Calculated properties

* fluorinated monoclinic HfO2(-111), with 18.3 F per nm², reaction Hf(OH)2* + F* + H2O(g) → Hf(OH)3* + HF(g) at a top Hf atom (originally bonded to 6 F; already out on the surface, 6.3 Å from its lattice site), in a rebuilt form of the surface, 1.31 nm² cell: rev-vdW-DF2//r²SCAN+rVV10 (remark: not checked against measurements; includes a rearrangement of the surface; the surface has many rebuilt forms, and lower ones may exist; the surface is metastable, as it has a lower form) ligand-uptake reaction energy -0.03 eV
* rutile-structured SnO2(110) after surface fluorination to 9.3 F/nm², reaction Sn(OCH3)* + F* + Si(CH3)3(OCH3)(g) → Sn(OCH3)2* + SiF(CH3)3(g) at a top Sn atom (originally bonded to 5 O and 1 F), 1.29 nm^2 surface supercell: RPBE//r²SCAN+rVV10 (remark: not checked against measurements; a state may be metastable; its electronic state is in doubt; sensitive to the slab's thickness) ligand-uptake reaction energy 1.59 eV
* α-AlF3(01-12) at its sixfold site, reaction AlI* + F* + HI(g) → AlI2* + HF(g) at a top Al atom (originally bonded to 6 F), 1.92 nm² cell: ωB97M-V//r²SCAN+rVV10 (remark: not checked against measurements; a state may be metastable) ligand-uptake reaction energy 1.04 eV
* GaF3(01-12) (5-fold-coordinated site), reaction GaBr2* + F* + SiBr4(g) → GaBr3* + SiFBr3(g) at a top Ga atom (originally bonded to 5 F), 2.01 nm^2 surface supercell: HSE06-D3(BJ)//r²SCAN+rVV10 (remark: not checked against measurements; a state may be metastable) ligand-uptake reaction energy 0.07 eV